[HSE06+D3(BJ)] selenium vacancy with an added hydrogen atom near the interface of amorphous Al2O3 on monolayer WSe2, 1.6 Å inside the WSe2 monolayer, measured from interface 1 (remark: one site in one model; includes a wider rearrangement of the stack; not checked against measurements): binding energy (positive if bound) relative to interstitial H 0.4 Å into the amorphous Al2O3 (Fermi level at the CBM of monolayer WSe2) = 0.48 eV
[PBEsol ΔSCF on r²SCAN+rVV10 geometries] hydroxylated (0001) surface of α-Al2O3 with a bridging OH density of 15.3 nm⁻², surface O atom (bonded to H and 2 Al, and to Cu of the adsorbate; donating 2 H bonds to O; level with the adsorbate-free surface's top heavy atom) beside the adsorbed product of the step O-H* + [Cu(iPr-amd)]2 → O-Cu2(iPr-amd)* + HiPr-amd (iPr-amd = N,N'-diisopropylacetamidinato), adsorbed at an areal density of 0.73/nm² (remark: its lab check passed, but had no case like this; the product may have lower forms): O 1s BE (vs. E_vac of the adsorbate-free surface, one-point calibration to experiment) = 536.06 eV, O 1s core-level shift with respect to the substrate line = 1.72 eV
[rev-vdW-DF2//r²SCAN+rVV10] non-crystalline HfOF2, reaction Hf(PMe3)* + 4 F* → Hf vacancy + HfF4(PMe3)(g) at a top Hf atom (originally bonded to 6 F), A = 1.39 nm² per surface cell (remark: not checked against measurements; one site of one small amorphous model): desorption energy of the etching product = 2.52 eV
[harmonic transition-state theory on r²SCAN+rVV10//rev-vdW-DF2] CH3OH* → CH3* + OH* on Mo(321) precovered with 6.3 Br atoms/nm², lateral cell area: 1.11 nm² (remark: the same calculation in rev-vdW-DF2 missed its lab check on clean surfaces' barriers; a structure isn't fully relaxed; the layer rearranges into a higher form than its reference, and a lower one may exist; a lower path, on which other bonds change too, may exist): log10 of the forward rate constant in s⁻¹ at 200 °C = 6.7, log10 of the forward rate constant in s⁻¹ at 300 °C = 8.2, log10 of the forward rate constant in s⁻¹ at 400 °C = 9.3, log10 kb (s⁻¹ per site, unit coverages) at 300 °C = -6.7
[DFT-r2SCAN] amorphous In2O3 (a-In2O3), In atom (neighbours O at 2.15, 2.18, 2.24 and 2.25 Å; H at 1.74 Å; nearest metal In at 3.18 Å; 1.74 Å from the defect) at two interstitial H from a split H2 (charge 0; as one H on metal and a hydroxyl; the metals nearest to either H are In at 1.7 Å, In at 2.7 Å, In at 2.8 Å, In at 2.9 Å and In at 3.2 Å) (remark: not checked against measurements; a learned potential made the glass; includes a lasting rearrangement of the glass; with the core hole its sign may differ): initial-state contribution to the In 1s binding energy shift from the average over In atoms in the defect-free film = 0.33 eV, initial-state In 1s core-level shift (CLS) from the same atom's binding energy in the pristine structure = 0.01 eV
[DFT-HSE06] AlN, scandium-on-aluminum substitution complexed with a native nitrogen interstitial (Sc_Al–N_i), charge +2, spin 1/2, about Cs symmetry, nucleus: Sc with 6 N at 2.00 to 2.34 Å, part of the defect, 2.33 Å from the atom with the most spin (remark: not checked against measurements): scandium-45 quadrupole coupling constant (QCC) = -46.2 MHz, η = 0.04
[r²SCAN on r²SCAN+rVV10 geometries] (001) facet of monoclinic-phase HfO2, fluorinated to 7.6 bridging F per nm², surface O atom (bonded to 2 Hf, and to Mo of the adsorbate; 0.3 Å below the adsorbate-free surface's top heavy atom) beside intact adsorbed MoF6, adsorbed at an areal density of 0.95/nm² (remark: one of several forms of this termination; the surface is metastable, as it has a lower form; partly dissociated, with a bond stretched by over 18%; at best metastable, as a reacted form is lower): atoms-in-molecules (AIM) charge on O in the ground state = -1.07 e, final-state Bader charge of O, including the core-hole charge = -0.71 e
[r²SCAN+rVV10] monoclinic P21/c ZrO2 co-doped with Zn (6.25%) and Mo (6.25%) on the cation sublattice, unstressed, disorder represented by a single Zr28Zn2Mo2O64 quasirandom cell: monoclinic angle = 98.9 degrees, unit-cell volume per cation site = 34.63 Å3
[HISS] ordered Hf0.5Zr0.5O2 in Pc, fluorine-on-oxygen substitution complexed with the hydrogen interstitial (F_O–H_i), 1Hf+2Zr-coordinated O site (mean 2.11 Å), net spin polarization 1 μB in the +1 charge state and 0 μB in the 0 charge state, +1 state taken in its metastable configuration (remark: one charge is never the lowest (negative U); such values missed their lab check): PL band width W(0 K) for electron capture by the +1 state = 0.65 eV
[DFT-r2SCAN] N on O's site with added H near the interface of amorphous HfO2 on amorphous InGa3Zn2O8, 0.6 Å into the amorphous InGa3Zn2O8 from interface 1 (remark: one site in one model; a metastable level in HSE06; the glass itself may hold the carrier; the passivant doesn't stay bonded at the defect; the same calculation in HSE06 missed its lab check): (+1/0) charge transition level above the VBM of amorphous InGa3Zn2O8 = 0.44 eV
[binary-encounter-Bethe (BEB) theory on Hartree-Fock orbitals with an ωB97M-V threshold] gaseous SiMe3Br, name: bromotrimethylsilane (remark: this method missed its lab check): peak value of the total electron ionisation cross-section Q_ion = 15.9 Å²
[HSE06 on r²SCAN geometries] amorphous InGaZnO4 quenched at 3 K/ps, H atom (neighbours Zn at 1.52 Å (which has 3 O), Zn at 2.11 Å (4 O); nearest O at 2.14 and 2.54 Å) at an O vacancy with one H 2.8 Å away (charge 0; as H on metal; the missing O was bonded to 1 Ga and 3 Zn; the metals nearest to the vacant site are Zn at 1.9 Å, In at 2.2 Å, Zn at 2.6 Å, Zn at 2.7 Å and Zn at 3.1 Å) (remark: not checked against measurements; a learned potential made the glass; it may ionize in a larger cell; this form is never the stable one in HSE06): isotropic part of the ¹H hyperfine tensor = 32.9 MHz, ¹H hyperfine interaction along the principal axis of weakest coupling = 31.4 MHz, principal ¹H hyperfine coupling constant of intermediate magnitude = 32.0 MHz, largest-magnitude principal value of the ¹H hyperfine tensor = 35.3 MHz